- m-HfO₂, complex of an In atom occupying a Hf lattice site and a S atom occupying an O lattice site (In_{Hf}–S_{O}), charge 0, spin 1/2, on the O site with 3 Hf at a mean 2.08 Å, about C1 symmetry, nucleus: Hf with 6 O at 2.07 to 2.19 Å and 1 S at 2.46 Å, 2.46 Å from the atom with the most spin: HSE06 (remark: this charge is never the stable one; the isotropic part lacks core polarization) ¹⁷⁷Hf principal hyperfine coupling constant (smallest in magnitude) -11.7 MHz, hafnium-177 hyperfine interaction tensor eigenvalue with the middle absolute value -12.1 MHz, hafnium-177 hyperfine interaction tensor eigenvalue farthest from zero -13.7 MHz
- HfZrO₄ in Pc, W atom occupying a Hf lattice site (W_{Hf}), polar orthorhombic phase, Hf and Zr in alternate (001) planes, charge 0, spin 1, about C1 symmetry, nucleus: Hf with 7 O at 2.05 to 2.25 Å, 3.53 Å from the atom with the most spin: HSE06 (remark: hardly checked against measurements for such a metal; the isotropic part lacks core polarization) ¹⁷⁷Hf principal hyperfine coupling constant (smallest in magnitude) 4.94 MHz, hafnium-177 hyperfine interaction tensor eigenvalue with the middle absolute value 5.20 MHz, hafnium-177 hyperfine interaction tensor eigenvalue farthest from zero 6.08 MHz